1. KNaZn$_2$P$_2$ (P4mm): r²SCAN+D3(BJ) mean atomic volume 20.4 Å³/atom
2. MgCd3SeTe3 (P3m1): hybrid DFT (HSE06) mean atomic volume 33.3 Å³/atom